r²SCAN run on MgAc2O4 [I4/mmm], neutral O vacancy (next to 2 Mg), 35-atom cell finished: mean radial shift ⟨Δr⟩ of the defect's first neighbours (negative if inward) = -0.046 Å, largest atomic shift in the host crystal = 0.055 Å
r²SCAN run on CsRbLi4Sb2 [Pmm2], neutral Rb vacancy, 32-atom cell finished: mean radial shift ⟨Δr⟩ of the defect's first neighbours (negative if inward) = -0.002 Å, largest atomic shift in the host crystal = 0.159 Å